[DFT (r2SCAN)] Rb3EuO3 (C2/m): energy of formation = -1.80 eV/atom
[r2SCAN+rVV10] NaOsF6 (R-3): energy of formation = -2.36 eV/atom